Simulation summary

amorphous indium gallium oxide with an atomic In:Ga ratio of 3:1, O atom (bonded to 4 In; 3.23 Å from the defect) at interstitial H (charge +1; as a hydroxyl; nearest metals Ga at 2.4 Å, In at 2.5 Å, Ga at 2.5 Å, In at 2.6 Å and In at 3.3 Å) by DFT-r2SCAN (remark: such values missed their lab check; a learned potential made the glass) → ¹⁷O quadrupole coupling C_Q (eQV_zz/h) 3.14 MHz, asymmetry ηQ of the quadrupole coupling tensor 0.49